Relaxed structures from a DFT study of Cd on Zn's site at the Zn core of the 30° Shockley partial in ZnTe (F-43m)

They can include metastable forms and reference structures, such as a clean host or a free molecule. Learned potentials proposed many of the starting structures, and made any amorphous part.

The host after the guest has left (288 Te and 288 Zn atoms), relaxed in r2SCAN:
576
Lattice="23.1802 -21.2111 1.0321 21.8721 21.2111 -1.1864 0 0 17.2967" pbc="T T T"
Te 11.875 10.107 -0.562
Zn 14.382 10.983 -0.451
Zn 29.391 11.076 -0.529
Te 29.391 13.697 -0.493
Te 16.928 6.585 -0.387
Zn 26.927 7.532 -0.411
Te 19.409 10.126 -0.381
Te 26.908 10.164 -0.432
Zn 21.905 11.019 -0.377
Te 14.411 13.655 -0.443
Te 21.919 13.666 -0.354
Zn 16.924 14.529 -0.367
Zn 24.418 14.568 -0.386
Zn 24.518 3.981 -0.262
Te 24.454 6.621 -0.348
Zn 19.421 7.472 -0.349
Te 24.457 17.21 -0.313
Zn 19.501 18.089 -0.267
Te 22.052 3.08 -0.237
Zn 22.236 0.439 -0.065
Zn 29.673 0.508 -0.068
Te 19.774 -0.453 -0.046
Te 27.245 -0.454 -0.049
Zn 14.736 0.342 0.004
Te 24.943 -3.976 0.125
Zn 19.902 -3.095 0.111
Te 17.43 -3.982 0.171
Zn 27.433 -3.107 0.155
Te 30.056 -7.497 0.291
Te 32.58 -3.917 0.281
Te 15.01 -7.513 0.351
Zn 32.564 -6.615 0.378
Zn 12.474 -3.078 0.353
Zn 10.017 -6.625 0.587
Te 10.001 -4.022 0.64
Zn 35.119 -3.143 0.65
Te 40.16 -4.021 0.74
Zn 5.089 -3.088 0.808
Te 35.358 -0.451 0.942
Te 42.814 -0.462 0.899
Te 5.177 -0.442 0.929
Zn 2.732 0.457 1.028
Zn 40.357 0.452 0.954
Te 40.55 3.096 1.175
Zn 5.517 3.969 1.278
Zn 35.69 4.104 1.329
Te 35.677 6.713 1.402
Zn 33.17 0.735 1.544
Zn 8.107 7.459 1.486
Te 10.689 2.971 1.568
Te 33.181 3.293 1.597
Zn 30.654 7.592 1.608
Te 30.651 10.208 1.618
Zn 13.171 3.894 1.723
Te 13.152 6.569 1.677
Te 28.194 6.653 1.746
Te 15.647 10.117 1.723
Zn 25.653 11.045 1.738
Zn 28.154 14.587 1.684
Zn 28.227 4.024 1.823
Te 20.7 6.607 1.823
Zn 15.651 7.451 1.761
Zn 23.185 7.5 1.812
Te 23.164 10.143 1.783
Zn 18.149 10.999 1.777
Te 18.171 13.656 1.795
Te 25.659 13.682 1.765
Zn 20.677 14.547 1.813
Te 18.287 3.071 1.883
Te 25.785 3.088 1.909
Zn 20.765 3.959 1.907
Te 20.726 17.198 1.885
Zn 23.235 18.106 1.862
Zn 11.171 0.299 1.982
Te 23.51 -0.452 2.113
Te 30.971 -0.439 2.123
Zn 18.502 0.429 2.102
Zn 25.969 0.45 2.091
Te 16.055 -0.471 2.172
Te 26.152 -18.105 2.282
Zn 21.187 -17.21 2.308
Te 21.178 -3.977 2.281
Te 28.735 -3.971 2.344
Zn 16.169 -3.106 2.338
Zn 23.659 -3.097 2.27
Te 21.252 -14.565 2.388
Te 28.754 -14.579 2.406
Zn 23.761 -13.681 2.373
Te 23.777 -11.03 2.398
Zn 26.283 -10.159 2.419
Zn 18.786 -10.136 2.432
Te 18.754 -7.501 2.411
Te 26.272 -7.5 2.385
Zn 21.242 -6.62 2.365
Zn 28.776 -6.642 2.438
Zn 31.241 -3.119 2.392
Zn 16.31 -13.642 2.474
Te 31.301 -11.073 2.51
Te 16.291 -11.018 2.51
Zn 13.758 -6.643 2.529
Te 13.718 -4.028 2.483
Zn 33.807 -10.201 2.614
Te 33.822 -7.514 2.563
Zn 11.281 -10.138 2.676
Te 11.268 -7.523 2.721
Zn 36.341 -6.677 2.745
Te 36.391 -4.001 2.814
Zn 8.807 -3.099 2.846
Te 6.304 -3.997 2.945
Zn 38.928 -3.132 2.907
Te 8.86 -0.476 3.083
Te 39.089 -0.467 3.101
Zn 6.438 0.479 3.085
Zn 36.663 0.508 3.126
Zn 44.068 0.453 3.076
Te 1.473 -0.45 3.175
Te 6.776 3.107 3.445
Zn 39.355 4.018 3.352
Te 36.847 3.128 3.463
Zn 9.367 3.915 3.642
Zn 34.428 7.587 3.587
Te 9.352 6.586 3.674
Zn 31.885 4.136 3.778
Te 31.925 6.737 3.755
Zn 11.873 7.432 3.82
Te 11.88 10.118 3.766
Zn 29.391 11.077 3.794
Te 29.391 13.698 3.832
Te 14.509 3.048 3.941
Te 16.932 6.594 3.941
Zn 26.927 7.532 3.912
Te 19.41 10.129 3.944
Te 26.909 10.164 3.892
Zn 14.386 10.988 3.876
Zn 21.906 11.02 3.948
Te 14.413 13.659 3.882
Zn 24.419 14.569 3.937
Te 29.491 3.126 3.992
Zn 16.994 3.938 4.026
Te 24.454 6.622 3.976
Zn 19.426 7.477 3.978
Te 21.92 13.668 3.969
Zn 16.925 14.531 3.959
Te 24.457 17.21 4.008
Te 22.051 3.081 4.085
Zn 24.517 3.982 4.06
Zn 19.502 18.09 4.058
Te 12.356 -0.498 4.311
Te 19.782 -0.455 4.277
Te 27.244 -0.452 4.275
Zn 14.789 0.421 4.322
Zn 22.241 0.44 4.258
Zn 29.672 0.509 4.257
Te 24.941 -3.975 4.449
Zn 19.909 -3.096 4.436
Te 22.403 -18.11 4.461
Zn 24.925 -17.216 4.452
Te 24.998 -14.564 4.532
Te 22.504 -7.5 4.532
Zn 24.999 -6.628 4.536
Te 17.44 -3.989 4.5
Zn 27.432 -3.105 4.478
Te 17.522 -14.558 4.622
Zn 20.024 -13.67 4.559
Zn 27.52 -13.699 4.571
Te 20.027 -11.028 4.588
Te 27.539 -11.036 4.588
Zn 22.526 -10.148 4.559
Te 30.058 -7.506 4.616
Zn 17.495 -6.622 4.578
Te 32.581 -3.92 4.604
Zn 12.457 -3.106 4.635
Zn 30.057 -10.187 4.666
Zn 15.04 -10.143 4.686
Te 15.015 -7.521 4.681
Zn 32.564 -6.618 4.701
Te 12.539 -11.008 4.82
Zn 10.021 -6.641 4.906
Te 10.003 -4.031 4.979
Zn 35.119 -3.142 4.973
Te 40.161 -4.02 5.066
Zn 5.091 -3.09 5.126
Te 42.813 -0.462 5.226
Te 5.182 -0.443 5.236
Te 35.36 -0.451 5.265
Zn 2.737 0.459 5.344
Zn 40.356 0.452 5.28
Zn 10.044 0.299 5.407
Te 40.548 3.096 5.5
Zn 5.533 3.965 5.619
Zn 35.692 4.103 5.653
Te 35.678 6.711 5.726
Te 10.586 2.963 5.81
Zn 8.117 7.441 5.846
Zn 33.168 0.734 5.856
Te 33.182 3.292 5.92
Zn 30.654 7.594 5.933
Te 30.652 10.21 5.942
Te 13.127 6.517 6.002
Te 15.639 10.1 6.047
Zn 28.145 14.581 6.011
Zn 13.135 3.812 6.056
Zn 28.226 4.025 6.147
Te 20.703 6.607 6.147
Te 28.194 6.654 6.071
Zn 15.625 7.427 6.087
Zn 23.187 7.499 6.136
Te 23.163 10.142 6.108
Zn 18.142 10.99 6.102
Zn 25.651 11.041 6.062
Te 18.169 13.65 6.12
Te 25.653 13.676 6.089
Zn 20.675 14.545 6.138
Te 18.295 3.071 6.212
Te 25.784 3.088 6.233
Zn 20.771 3.96 6.233
Te 20.728 17.196 6.21
Zn 23.239 18.105 6.187
Te 23.509 -0.452 6.439
Te 30.973 -0.441 6.445
Zn 18.507 0.428 6.419
Zn 25.969 0.451 6.417
Te 16.059 -0.465 6.487
Te 26.162 -18.105 6.606
Zn 21.185 -17.21 6.632
Te 21.179 -3.977 6.608
Zn 16.157 -3.103 6.649
Zn 23.66 -3.097 6.596
Te 21.251 -14.565 6.712
Te 28.759 -14.583 6.738
Zn 23.76 -13.681 6.696
Te 23.776 -11.029 6.721
Zn 26.282 -10.158 6.742
Te 18.755 -7.501 6.739
Te 26.271 -7.499 6.708
Zn 21.242 -6.62 6.691
Te 28.735 -3.971 6.666
Zn 31.242 -3.122 6.715
Zn 16.31 -13.644 6.799
Te 31.303 -11.084 6.846
Te 16.292 -11.019 6.837
Zn 18.786 -10.137 6.757
Zn 13.755 -6.625 6.843
Zn 28.776 -6.64 6.759
Te 13.703 -4.011 6.799
Zn 33.805 -10.198 6.941
Te 33.821 -7.512 6.888
Zn 11.281 -10.133 7.001
Te 11.268 -7.517 7.049
Zn 36.34 -6.676 7.07
Te 36.39 -4 7.138
Zn 8.767 -3.062 7.15
Zn 38.927 -3.131 7.232
Te 6.286 -4.008 7.269
Te 39.086 -0.467 7.425
Zn 6.476 0.389 7.404
Zn 44.076 0.451 7.399
Te 1.483 -0.45 7.496
Te 8.87 -0.509 7.544
Zn 36.66 0.508 7.453
Zn 39.356 4.017 7.678
Te 6.761 3.054 7.781
Te 36.847 3.128 7.789
Zn 34.428 7.587 7.91
Zn 9.353 3.782 7.987
Te 9.361 6.505 8.015
Zn 31.886 4.134 8.102
Te 31.925 6.736 8.079
Zn 11.86 7.42 8.138
Te 11.876 10.107 8.087
Zn 29.391 11.077 8.119
Zn 26.927 7.532 8.237
Te 26.908 10.164 8.217
Zn 14.382 10.983 8.198
Te 14.411 13.655 8.205
Te 29.391 13.697 8.155
Te 14.493 3.009 8.268
Te 29.49 3.125 8.315
Zn 16.968 3.925 8.341
Te 16.928 6.585 8.262
Te 24.454 6.621 8.301
Zn 19.421 7.472 8.299
Te 19.409 10.126 8.267
Zn 21.905 11.019 8.271
Te 21.919 13.666 8.294
Zn 16.924 14.53 8.281
Zn 24.418 14.568 8.262
Te 24.457 17.21 8.335
Te 22.052 3.08 8.411
Zn 24.517 3.981 8.386
Zn 19.501 18.089 8.381
Te 12.34 -0.55 8.505
Te 19.774 -0.453 8.603
Te 27.245 -0.454 8.599
Zn 22.236 0.439 8.583
Zn 29.674 0.508 8.581
Zn 14.736 0.342 8.652
Te 22.403 -18.11 8.783
Zn 24.925 -17.217 8.772
Te 17.43 -3.982 8.82
Te 24.943 -3.977 8.773
Zn 19.902 -3.095 8.759
Zn 27.434 -3.107 8.804
Te 17.522 -14.559 8.947
Te 24.995 -14.564 8.854
Zn 20.025 -13.671 8.883
Zn 27.514 -13.694 8.892
Te 20.029 -11.029 8.913
Te 27.537 -11.031 8.91
Zn 22.528 -10.149 8.884
Te 22.506 -7.501 8.856
Te 30.056 -7.497 8.939
Zn 17.491 -6.616 8.902
Zn 25.001 -6.63 8.861
Te 32.58 -3.918 8.93
Zn 30.052 -10.173 8.985
Zn 15.039 -10.136 9.008
Te 15.01 -7.513 9
Zn 32.564 -6.616 9.026
Zn 12.474 -3.078 9.002
Te 12.54 -11.008 9.142
Zn 10.017 -6.625 9.235
Te 10.001 -4.022 9.288
Zn 35.119 -3.145 9.298
Te 40.16 -4.021 9.389
Zn 5.089 -3.088 9.457
Te 42.814 -0.462 9.548
Te 35.358 -0.452 9.591
Te 5.177 -0.442 9.577
Zn 40.357 0.452 9.603
Zn 2.732 0.457 9.676
Te 40.55 3.095 9.824
Zn 5.517 3.97 9.926
Zn 35.691 4.104 9.978
Te 35.677 6.712 10.051
Zn 8.107 7.459 10.135
Zn 33.172 0.736 10.199
Te 10.689 2.971 10.216
Te 33.181 3.293 10.246
Te 13.152 6.569 10.325
Zn 30.654 7.592 10.256
Te 30.651 10.208 10.266
Zn 28.154 14.587 10.333
Zn 13.171 3.894 10.371
Te 28.194 6.653 10.395
Zn 15.651 7.451 10.409
Te 15.647 10.117 10.371
Te 23.164 10.143 10.432
Zn 18.149 10.999 10.425
Zn 25.653 11.045 10.386
Te 18.171 13.656 10.444
Te 25.659 13.682 10.413
Te 18.287 3.071 10.531
Zn 28.226 4.024 10.471
Te 20.7 6.607 10.471
Zn 23.185 7.5 10.46
Zn 20.677 14.547 10.461
Te 20.726 17.197 10.534
Zn 23.235 18.106 10.511
Zn 11.171 0.299 10.63
Te 25.785 3.088 10.557
Zn 20.765 3.959 10.555
Zn 25.969 0.45 10.739
Te 16.055 -0.471 10.82
Te 23.51 -0.452 10.761
Te 30.971 -0.439 10.772
Zn 18.502 0.429 10.751
Te 26.152 -18.105 10.931
Te 21.178 -3.977 10.929
Zn 23.659 -3.098 10.918
Zn 21.187 -17.21 10.957
Te 21.252 -14.565 11.036
Zn 23.761 -13.681 11.021
Te 23.777 -11.03 11.046
Te 26.272 -7.5 11.034
Zn 21.242 -6.62 11.014
Te 28.736 -3.971 10.992
Zn 16.169 -3.106 10.987
Zn 31.241 -3.119 11.041
Te 28.754 -14.579 11.055
Zn 16.31 -13.643 11.123
Zn 26.283 -10.159 11.068
Zn 18.785 -10.136 11.08
Te 18.754 -7.501 11.06
Zn 28.776 -6.642 11.087
Te 13.718 -4.028 11.131
Te 31.301 -11.073 11.158
Te 16.291 -11.018 11.158
Te 33.822 -7.514 11.211
Zn 13.758 -6.643 11.177
Zn 33.807 -10.201 11.263
Zn 11.281 -10.138 11.324
Te 11.268 -7.523 11.369
Zn 36.341 -6.677 11.394
Te 36.391 -4.001 11.462
Zn 8.807 -3.099 11.494
Te 6.304 -3.997 11.593
Zn 38.929 -3.132 11.556
Te 8.86 -0.476 11.732
Te 39.088 -0.467 11.749
Zn 6.438 0.479 11.733
Zn 44.069 0.453 11.724
Te 1.473 -0.45 11.823
Zn 36.662 0.507 11.776
Zn 39.355 4.017 12.001
Te 6.776 3.107 12.093
Te 36.847 3.128 12.112
Zn 34.428 7.587 12.235
Zn 9.367 3.915 12.29
Te 9.352 6.586 12.322
Zn 31.884 4.136 12.428
Te 31.925 6.738 12.403
Te 11.88 10.117 12.414
Zn 29.391 11.077 12.443
Zn 11.873 7.432 12.468
Te 26.909 10.164 12.54
Zn 14.386 10.988 12.525
Te 14.413 13.659 12.531
Te 29.391 13.698 12.48
Te 14.509 3.048 12.589
Te 29.49 3.126 12.64
Te 16.932 6.594 12.589
Te 24.454 6.622 12.624
Zn 19.426 7.477 12.626
Zn 26.927 7.532 12.561
Te 19.41 10.129 12.592
Zn 21.906 11.02 12.596
Te 21.92 13.668 12.618
Zn 16.925 14.531 12.607
Zn 24.419 14.569 12.586
Te 22.051 3.08 12.733
Zn 16.994 3.938 12.675
Zn 24.516 3.982 12.709
Te 24.457 17.21 12.656
Zn 19.502 18.09 12.707
Te 19.782 -0.455 12.925
Te 27.243 -0.453 12.923
Zn 22.241 0.44 12.906
Zn 29.671 0.508 12.907
Te 12.356 -0.498 12.959
Zn 14.789 0.421 12.97
Te 22.403 -18.11 13.109
Zn 24.925 -17.216 13.1
Te 17.44 -3.989 13.148
Te 24.941 -3.976 13.097
Zn 19.908 -3.096 13.084
Zn 27.432 -3.105 13.127
Te 24.998 -14.564 13.18
Zn 20.024 -13.671 13.207
Zn 27.519 -13.699 13.219
Te 20.027 -11.028 13.237
Te 27.539 -11.036 13.236
Zn 22.526 -10.148 13.207
Te 22.504 -7.5 13.18
Zn 17.495 -6.622 13.226
Zn 24.999 -6.629 13.184
Te 17.522 -14.559 13.27
Zn 30.057 -10.187 13.315
Zn 15.04 -10.143 13.334
Te 15.015 -7.521 13.329
Te 30.058 -7.506 13.265
Zn 32.563 -6.617 13.349
Te 32.58 -3.919 13.253
Zn 12.457 -3.106 13.283
Te 12.539 -11.008 13.468
Zn 10.021 -6.642 13.554
Te 10.003 -4.031 13.627
Zn 35.119 -3.143 13.622
Te 40.161 -4.02 13.714
Zn 5.09 -3.09 13.774
Te 35.359 -0.451 13.914
Te 42.813 -0.463 13.875
Te 5.182 -0.443 13.884
Zn 40.357 0.452 13.928
Zn 2.737 0.459 13.992
Zn 10.044 0.299 14.055
Te 40.548 3.096 14.148
Zn 5.533 3.965 14.267
Zn 35.69 4.104 14.302
Te 35.677 6.712 14.375
Zn 33.17 0.735 14.514
Te 10.586 2.963 14.458
Zn 8.117 7.441 14.494
Te 33.181 3.293 14.57
Zn 30.654 7.594 14.581
Te 30.652 10.21 14.59
Zn 13.135 3.812 14.704
Te 13.127 6.517 14.65
Te 28.194 6.654 14.719
Zn 15.626 7.427 14.735
Te 15.639 10.1 14.696
Zn 25.651 11.041 14.711
Te 25.653 13.676 14.737
Zn 28.145 14.581 14.659
Zn 28.226 4.025 14.796
Te 20.703 6.607 14.796
Zn 23.187 7.499 14.784
Te 23.163 10.142 14.756
Zn 18.142 10.99 14.75
Te 18.169 13.65 14.768
Zn 20.675 14.545 14.786
Zn 23.239 18.105 14.835
Te 18.295 3.071 14.86
Te 25.784 3.088 14.881
Zn 20.771 3.96 14.881
Te 20.728 17.196 14.858
Te 16.059 -0.465 15.135
Te 23.509 -0.452 15.087
Te 30.972 -0.44 15.095
Zn 18.507 0.428 15.067
Zn 25.969 0.451 15.065
Zn 23.66 -3.097 15.244
Te 26.162 -18.105 15.255
Zn 21.185 -17.21 15.281
Zn 23.759 -13.681 15.344
Zn 21.242 -6.62 15.339
Te 21.179 -3.977 15.257
Te 28.735 -3.971 15.314
Zn 16.157 -3.103 15.297
Te 21.251 -14.565 15.36
Te 28.759 -14.583 15.386
Zn 16.31 -13.644 15.448
Te 23.776 -11.029 15.369
Zn 26.282 -10.158 15.39
Zn 18.786 -10.137 15.406
Te 18.755 -7.501 15.387
Te 26.271 -7.499 15.356
Zn 28.776 -6.64 15.407
Te 13.703 -4.011 15.447
Zn 31.241 -3.12 15.364
Te 31.303 -11.084 15.494
Te 16.292 -11.019 15.485
Te 33.821 -7.512 15.536
Zn 13.755 -6.625 15.492
Zn 33.805 -10.198 15.589
Zn 11.281 -10.133 15.649
Te 11.268 -7.517 15.697
Zn 36.34 -6.675 15.718
Te 36.39 -4 15.787
Zn 8.767 -3.062 15.798
Te 6.285 -4.008 15.918
Zn 38.927 -3.131 15.88
Zn 44.076 0.452 16.047
Te 1.483 -0.45 16.145
Te 39.087 -0.467 16.074
Zn 6.476 0.389 16.053
Zn 36.661 0.507 16.101
Te 8.87 -0.509 16.192
Zn 39.355 4.017 16.326
Te 6.761 3.054 16.43
Te 36.847 3.128 16.437
Zn 9.353 3.782 16.635
Zn 34.428 7.587 16.558
Te 9.361 6.505 16.664
Te 31.925 6.738 16.727
Zn 31.885 4.136 16.751
Zn 11.86 7.42 16.786
Te 14.493 3.009 16.916
Te 29.49 3.126 16.963
Zn 16.968 3.925 16.99
Te 12.34 -0.55 17.153
Te 22.403 -18.11 17.432
Zn 24.925 -17.217 17.42
Te 24.995 -14.564 17.502
Zn 20.025 -13.671 17.532
Zn 27.514 -13.694 17.54
Zn 22.528 -10.149 17.532
Te 22.506 -7.501 17.505
Zn 17.491 -6.616 17.55
Zn 25.001 -6.63 17.509
Te 17.522 -14.559 17.595
Te 20.029 -11.029 17.561
Te 27.537 -11.031 17.559
Zn 30.052 -10.173 17.634
Zn 15.039 -10.136 17.657
Te 12.54 -11.008 17.791
